CsCl-type caesium bromide by HSE06 → V/N 41.4 Å³ per atom
InGa₃O₆ [Cm, monoclinic] by SevenNet-0 (machine-learned potential) → V/N 12.3 Å³ per atom
W₅Mo₇ [P2/m, monoclinic], -1% biaxial strain in the (001) plane by r²SCAN → V/N 15.6 Å³ per atom
Ni₃Ag₃Sn₂ [P4mm, tetragonal], -1.2% biaxial strain in the (001) plane by r²SCAN → V/N 15.6 Å³ per atom